Simulation summary

PBEsol gives a neutral fluorine interstitial in wurtzite magnesium oxide (36-atom cell) a maximum displacement of a host atom from its unrelaxed position of 0.193 angstrom.
PBEsol gives a neutral copper interstitial in Al₂Ga₂InN₅ (R3m) (30-atom cell) a maximum displacement of a host atom from its unrelaxed position of 0.144 angstrom.
r²SCAN predicts that a neutral hydrogen interstitial in W₂TiB₆ (R-3m) (36-atom cell) has a maximum displacement of a host atom from its unrelaxed position of 0.074 angstrom.
PBE gives a neutral aluminum self-interstitial in AlGa₂P₃ (P-1) (24-atom cell) a maximum displacement of a host atom from its unrelaxed position of 2.572 angstrom.
PBE predicts that a neutral As-on-Ga antisite in InGaNAs (R3m) (28-atom cell) has a maximum displacement of a host atom from its unrelaxed position of 0.066 angstrom.
PBEsol predicts that a neutral copper interstitial in GeSi₃C₃Sn (P3m1) (32-atom cell) has a maximum displacement of a host atom from its unrelaxed position of 0.945 angstrom.
PBE gives a neutral strontium self-interstitial in strontium digermanide (SrGe₂) (P-3m1) (27-atom cell) a maximum displacement of a host atom from its unrelaxed position of 1.602 angstrom.
PBE gives a neutral Cu interstitial in ScHF2 (P4/mmm) (32-atom cell) a maximum displacement of a host atom from its unrelaxed position of 0.563 angstrom.
PBEsol gives a neutral antimony self-interstitial in AlIn₄As₄Sb (Cm) (30-atom cell) a maximum displacement of a host atom from its unrelaxed position of 1.912 angstrom.
PBEsol predicts that a neutral lithium interstitial in nickel oxide (NiO) (R-3m) (28-atom cell) has a maximum displacement of a host atom from its unrelaxed position of 0.280 angstrom.
PBE gives a neutral missing oxygen atom (site 2 of 4) in lithium orthosilicate (Li₄SiO₄) (P-1) (54-atom cell) a maximum displacement of a host atom from its unrelaxed position of 0.170 angstrom.
PBEsol predicts that a neutral lithium interstitial in ordered In₀.₅Al₀.₅N (R-3m) (under -0.5% of biaxial strain in the (0001) plane (on the ordered crystal's own axes), 28-atom cell) has a maximum displacement of a host atom from its unrelaxed position of 0.252 angstrom.
PBEsol predicts that a neutral oxygen interstitial in Al₅Ti₂ (R-3m) (28-atom cell) has a maximum displacement of a host atom from its unrelaxed position of 0.076 angstrom.
PBEsol gives a neutral copper interstitial in SnGeSi (P3m1) (24-atom cell) a maximum displacement of a host atom from its unrelaxed position of 0.033 angstrom.
LDA gives a neutral oxygen self-interstitial in lead tungstate (PbWO₄) (C2/c) (24-atom cell) a maximum displacement of a host atom from its unrelaxed position of 1.018 angstrom.
PBE gives a neutral Cu interstitial in In3AlO6 (R3) (40-atom cell) a maximum displacement of a host atom from its unrelaxed position of 0.321 angstrom.
PBEsol gives a neutral nitrogen interstitial in Pt₂ThSi₂ (Immm) (under -1.2% of biaxial strain in the (100) plane, 25-atom cell) a maximum displacement of a host atom from its unrelaxed position of 0.373 angstrom.
rev-vdW-DF2 predicts that a neutral tellurium self-interstitial in BiSnSbTe₄ (R3m) (28-atom cell) has a maximum displacement of a host atom from its unrelaxed position of 1.571 angstrom.
LDA predicts that a neutral silicon self-interstitial in low cristobalite (silica) (24-atom cell) has a maximum displacement of a host atom from its unrelaxed position of 0.799 angstrom.
PBEsol gives a neutral C interstitial in Li (Im-3m) (54-atom cell) a maximum displacement of a host atom from its unrelaxed position of 0.796 angstrom.
PBE gives a neutral B interstitial in W3MoN4 (P3m1) (32-atom cell) a maximum displacement of a host atom from its unrelaxed position of 1.067 angstrom.
PBEsol gives a neutral boron interstitial in Cu₅Zr (F-43m) (24-atom cell) a maximum displacement of a host atom from its unrelaxed position of 0.504 angstrom.
PBEsol gives a neutral oxygen self-interstitial in AlInZn₃O₆ (R3m) (33-atom cell) a maximum displacement of a host atom from its unrelaxed position of 0.752 angstrom.
LDA predicts that a neutral missing fluorine atom (next to 2 Co) in CoFeNa₂F₆ (C2/m) (30-atom cell) has a maximum displacement of a host atom from its unrelaxed position of 0.314 angstrom.
PBE predicts that a neutral C interstitial in TaMoN2 (P-3m1) (32-atom cell) has a maximum displacement of a host atom from its unrelaxed position of 0.611 angstrom.
PBE predicts that a neutral nickel self-interstitial in Ni₃RuSi₈ (Cmmm) (24-atom cell) has a maximum displacement of a host atom from its unrelaxed position of 0.136 angstrom.
LDA gives a neutral Ga interstitial in InGaPAs (R3m) (under +1.5% of biaxial strain in the (0001) plane (on the ordered crystal's own axes), 28-atom cell) a maximum displacement of a host atom from its unrelaxed position of 0.094 angstrom.
PBEsol predicts that a neutral missing oxygen atom (next to 1 Al) in AlBi₂ScO₆ (R3) (30-atom cell) has a maximum displacement of a host atom from its unrelaxed position of 0.377 angstrom.
r²SCAN gives a neutral copper self-interstitial in lautite (CuAsS) (Pnma) (24-atom cell) a maximum displacement of a host atom from its unrelaxed position of 0.138 angstrom.
PBE gives a neutral Li interstitial in YSc5N6 (C2/m) (24-atom cell) a maximum displacement of a host atom from its unrelaxed position of 0.228 angstrom.
r²SCAN gives a neutral hydrogen interstitial in moncheite (platinum ditelluride) (27-atom cell) a maximum displacement of a host atom from its unrelaxed position of 0.536 angstrom.
r²SCAN predicts that a neutral missing oxygen atom (site 1 of 4) in Mg₄GeSiO₈ (P3m1) (28-atom cell) has a maximum displacement of a host atom from its unrelaxed position of 0.216 angstrom.